TaMo₂C (space group #194)
functional: HSE
heat of formation: -0.05 eV per atom

SnTiS₂Se₂ (space group #156)
functional: revTPSS
remark: doubtful: it includes the strain energy of another functional's geometry
heat of formation: -0.82 eV per atom

HfNiP (space group #187)
functional: PET-OMat-S (machine-learned potential)
heat of formation: -1.10 eV per atom

AuBiOSe (space group #129)
functional: rVV10
heat of formation: -0.59 eV per atom

Hf₂TiSi₆ (space group #21)
functional: SevenNet-0 (machine-learned potential)
heat of formation: -0.55 eV per atom

ZrIrAl (space group P63/mmc)
functional: rev-vdW-DF2
heat of formation: -0.73 eV per atom

ordered VTa₀.₅Nb₀.₅C₂ (space group #10)
functional: OFR2
heat of formation: -0.62 eV per atom

CsRbSb2F8 (space group C2)
functional: r²SCAN
heat of formation: -2.72 eV per atom